silylated SiO2 (α-cristobalite, (101) face) with 2.4 –OSi(CH₃)₃ and 2.4 residual OH per nm², C atom (in a molecule with no bond to the surface; bonded to 2 H, N and C) of intact adsorbed (3-aminopropyl)triethoxysilane, coverage 0.61 per nm² by r²SCAN ΔSCF on r²SCAN+rVV10 geometries (remark: not checked against measurements; one of several forms of this termination) -> core-level C 1s binding-energy shift (relative to C bonded to 2 H, N and C in gaseous APTES) -0.50 eV, initial-state part of the C 1s shift (relative to C bonded to 2 H, N and C in gaseous APTES) 0.39 eV, final-state (screening) part of the C 1s shift (relative to C bonded to 2 H, N and C in gaseous APTES) -0.89 eV
amorphous HfO2 with 6.7 F atoms/nm², C atom (in CHO2; bonded to H and 2 O) of reacted HCOOH (split into CHO2 (on Hf) and H (on O)), coverage 0.84 per nm² by r²SCAN ΔSCF on r²SCAN+rVV10 geometries (remark: not checked against measurements; one small patch, and a learned potential made the glass; the surface is metastable, as it has a lower form; other products may be lower; less sure, as electrons probably drifted into a level that the hole pulls down) -> C 1s binding energy shift vs. gaseous HCOOH (reference C bonded to H and 2 O) -1.59 eV, screening contribution to the C 1s CLS with respect to C bonded to H and 2 O in HCOOH(g) -2.07 eV